Calculations on C₂₆H₂₀N₂O₄S₄ (space group #2) with r2SCAN+rVV10 yield an average Bader volume of C of 9.3 Å3, an average Bader volume of H of 6.6 Å3, an average Bader volume of O of 18.1 Å3, an average Bader volume of N of 11.6 Å3 and an average Bader volume of S of 24.3 Å3.

Calculations on Y2HfO5 (space group Pnma) with r2SCAN yield an average Bader volume of Y of 12.8 Å3, an average Bader volume of Hf of 10.2 Å3 and an average Bader volume of O of 14.8 Å3.

Calculations on ZnCr₂(SeO₃)₄ (space group #7) with r2SCAN+U yield an average Bader volume of Zn of 10.6 Å3, an average Bader volume of Cr of 7.8 Å3, an average Bader volume of Se of 15.0 Å3 and an average Bader volume of O of 14.3 Å3.

With r2SCAN, we obtain for Ce₂Re₂Si₂C (space group #12) an average Bader volume of Ce of 19.9 Å3, an average Bader volume of Re of 19.8 Å3, an average Bader volume of Si of 17.9 Å3 and an average Bader volume of C of 12.3 Å3.

Calculations on CuGa₃Cr₈Se₁₆ (space group #115) with r2SCAN yield an average Bader volume of Cu of 15.9 Å3, an average Bader volume of Ga of 15.9 Å3, an average Bader volume of Cr of 10.9 Å3 and an average Bader volume of Se of 27.5 Å3.

Calculations on BaSrAu (space group #107) with r2SCAN+rVV10 yield an average Bader volume of Ba of 36.3 Å3, an average Bader volume of Sr of 34.4 Å3 and an average Bader volume of Au of 42.4 Å3.

With r2SCAN, we obtain for MgAg8Au2 (space group C2/m) an average Bader volume of Mg of 6.2 Å3, an average Bader volume of Ag of 18.2 Å3 and an average Bader volume of Au of 19.6 Å3.

With r2SCAN, we obtain for ordered SrPd₂Ga₁.₅Al₀.₅ (space group #115) an average Bader volume of Sr of 18.4 Å3, an average Bader volume of Pd of 24.9 Å3, an average Bader volume of Ga of 17.2 Å3 and an average Bader volume of Al of 11.5 Å3.

Calculations on Pb₃Zr₂TiO₉ (space group #8) with r2SCAN yield an average Bader volume of Pb of 20.9 Å3, an average Bader volume of Zr of 10.1 Å3, an average Bader volume of Ti of 7.1 Å3 and an average Bader volume of O of 13.4 Å3.

With r2SCAN+rVV10, we obtain for SrPtSb₂ (space group #63) an average Bader volume of Sr of 20.3 Å3, an average Bader volume of Pt of 26.2 Å3 and an average Bader volume of Sb of 29.8 Å3.

Calculations on Mn6GeSi (space group P4/mmm) with r2SCAN yield an average Bader volume of Mn of 11.5 Å3, an average Bader volume of Ge of 15.9 Å3 and an average Bader volume of Si of 14.8 Å3.

With r2SCAN+rVV10, we obtain for AuTe₂Se (space group #12) an average Bader volume of Au of 22.4 Å3, an average Bader volume of Te of 26.1 Å3 and an average Bader volume of Se of 26.4 Å3.

With r2SCAN, we obtain for La₂IrGa₈ (space group #123) an average Bader volume of La of 21.2 Å3, an average Bader volume of Ir of 23.2 Å3 and an average Bader volume of Ga of 19.9 Å3.

With r2SCAN+U+rVV10, we obtain for TlTi2Cl6 (space group C2/m) an average Bader volume of Tl of 33.0 Å3, an average Bader volume of Ti of 10.4 Å3 and an average Bader volume of Cl of 30.3 Å3.

Calculations on Li₂CoAgH₆ (space group #164) with r2SCAN yield an average Bader volume of Li of 3.8 Å3, an average Bader volume of Co of 11.0 Å3, an average Bader volume of Ag of 27.4 Å3 and an average Bader volume of H of 7.9 Å3.

Calculations on BaSm2CoO5 (space group Immm) with r2SCAN+U yield an average Bader volume of Ba of 23.8 Å3, an average Bader volume of Sm of 15.2 Å3, an average Bader volume of Co of 8.9 Å3 and an average Bader volume of O of 13.5 Å3.

Calculations on Rb₃Ce₂HfSe₆ (space group #12) with r2SCAN+rVV10 yield an average Bader volume of Rb of 28.2 Å3, an average Bader volume of Ce of 21.9 Å3, an average Bader volume of Hf of 14.5 Å3 and an average Bader volume of Se of 37.2 Å3.

Calculations on SrCu₄Si₂ (space group #140) with r2SCAN yield an average Bader volume of Sr of 17.7 Å3, an average Bader volume of Cu of 13.3 Å3 and an average Bader volume of Si of 18.1 Å3.

Calculations on SrCoPH (space group #129) with r2SCAN yield an average Bader volume of Sr of 18.0 Å3, an average Bader volume of Co of 12.2 Å3, an average Bader volume of P of 21.9 Å3 and an average Bader volume of H of 11.4 Å3.

With r2SCAN, we obtain for SrCaZn (space group #123) an average Bader volume of Sr of 26.8 Å3, an average Bader volume of Ca of 25.1 Å3 and an average Bader volume of Zn of 49.2 Å3.

With r2SCAN+U, we obtain for SrCoSbO₅ (space group #15) an average Bader volume of Sr of 16.6 Å3, an average Bader volume of Co of 9.9 Å3, an average Bader volume of Sb of 8.9 Å3 and an average Bader volume of O of 14.4 Å3.

Calculations on SrY4Rh5 (space group P4/mmm) with r2SCAN yield an average Bader volume of Sr of 18.1 Å3, an average Bader volume of Y of 14.5 Å3 and an average Bader volume of Rh of 26.0 Å3.

With r2SCAN, we obtain for RbGdP₄O₁₂ (space group #14) an average Bader volume of Rb of 27.1 Å3, an average Bader volume of Gd of 14.0 Å3, an average Bader volume of P of 2.9 Å3 and an average Bader volume of O of 15.8 Å3.

With r2SCAN+rVV10, we obtain for Co₂VS₃ (space group #11) an average Bader volume of Co of 11.3 Å3, an average Bader volume of V of 9.4 Å3 and an average Bader volume of S of 23.2 Å3.

Calculations on LaPt₂B₂C (space group #139) with r2SCAN yield an average Bader volume of La of 18.8 Å3, an average Bader volume of Pt of 18.4 Å3, an average Bader volume of B of 5.2 Å3 and an average Bader volume of C of 14.9 Å3.

Calculations on HfZr₅N₅ (space group #12) with r2SCAN yield an average Bader volume of Hf of 10.9 Å3, an average Bader volume of Zr of 14.1 Å3 and an average Bader volume of N of 12.5 Å3.

With r2SCAN, we obtain for EuBi₂O₄I (space group #123) an average Bader volume of Eu of 14.7 Å3, an average Bader volume of Bi of 20.6 Å3, an average Bader volume of O of 13.7 Å3 and an average Bader volume of I of 40.5 Å3.

Calculations on Ca₃PtZn₃ (space group #12) with r2SCAN yield an average Bader volume of Ca of 15.8 Å3, an average Bader volume of Pt of 31.3 Å3 and an average Bader volume of Zn of 28.6 Å3.

Calculations on Zr₂Ti₃Sn₄ (space group #14) with r2SCAN yield an average Bader volume of Zr of 17.4 Å3, an average Bader volume of Ti of 12.5 Å3 and an average Bader volume of Sn of 28.3 Å3.

Calculations on GaSeF (space group Pnnm) with r2SCAN+rVV10 yield an average Bader volume of Ga of 12.6 Å3, an average Bader volume of Se of 29.1 Å3 and an average Bader volume of F of 15.6 Å3.

With r2SCAN, we obtain for Hf₃Zr₃FeAl₂ (space group #189) an average Bader volume of Hf of 19.6 Å3, an average Bader volume of Zr of 17.2 Å3, an average Bader volume of Fe of 20.8 Å3 and an average Bader volume of Al of 23.6 Å3.

With r2SCAN, we obtain for TiNb₄Mo (space group #164) an average Bader volume of Ti of 11.3 Å3, an average Bader volume of Nb of 18.0 Å3 and an average Bader volume of Mo of 20.8 Å3.